La<sub>2</sub>Pd<sub>2</sub>Al in No. 127; r²SCAN; mean Bader charge (La) 1.40 e; mean Bader charge (Pd) -1.28 e; mean Bader charge (Al) -0.23 e